DFT results

MACE-MPA-0 (machine-learned potential) gives trigonal Mn<sub>6</sub>SSe<sub>4</sub>Te [P3m1, no. 156] a compression modulus of 41 GPa.
GGA-PBEsol gives orthorhombic TaVCo<sub>6</sub> [Pmm2, no. 25] a compression modulus of 218 GPa.
MACE-MPA-0 (machine-learned potential) predicts that rhombohedral MgIn<sub>2</sub>SiO<sub>6</sub> [R-3, no. 148] has a compression modulus of 150 GPa.
PET-MAD-S 1.6 (machine-learned potential) gives monoclinic Mg<sub>3</sub>SnPb<sub>2</sub>As<sub>3</sub>Sb<sub>3</sub> [Cm, no. 8] a compression modulus of 37 GPa.
PET-OMat-S (machine-learned potential) gives tetragonal TaFeNi<sub>2</sub> [P4/mmm, no. 123] a compression modulus of 195 GPa.
r²SCAN gives KLuTe2 [P63/mmc] a compression modulus of 31 GPa.
MACE-MPA-0 (machine-learned potential) predicts that cubic V<sub>6</sub>GaFe [Pm-3, no. 200] has a compression modulus of 130 GPa.
HSE gives Ru2CoSi [F-43m] (remark: doubtful: the cell is unstable against strain in DFT) a compression modulus of 229 GPa.